Simulation summary

1. CdNa₂GeSeS₃ in Cm, #8: PBEsol vL (polycrystal) 3.507 km/s, transverse sound velocity vt of the polycrystalline aggregate 1.792 km/s, elastic-constant Debye temperature TD 214.9 K
2. C₅H₃ClN₂O₂ in P1, #1: HSE06+D3(BJ) (remark: without LO-TO splitting) highest-frequency Γ mode without LO–TO splitting 3240 cm^-1
3. B₂PSb in R3m, #160, under an applied pressure of 4 GPa: OFR2 calculated min. direct gap 1.561 eV
4. Al₂AsSb in P4̄m2, #115, (001) plane strained biaxially by -2.4%: PBEsol (remark: without LO-TO splitting) highest-frequency Γ mode without LO–TO splitting 370 cm^-1
5. Zn₃MgS₂Se₂ in R3m, #160, +1% uniaxial strain parallel to [0001]: BEEF-vdW mean atomic volume 23 Å^3/atom
6. Cs₄OBrI in I4mm, #107: PBEsol calculated band gap Eg 0.8 eV
7. Ga₂AuLa₃ in P4/mmm, #123: HSE06 mean atomic volume 27 Å^3/atom
8. Na2AgCl3 in Immm, -2% biaxial strain in the (001) plane: PET-OMat-S+D3(BJ) (machine-learned potential) (remark: without LO-TO splitting) highest-frequency Γ mode without LO–TO splitting 234 cm^-1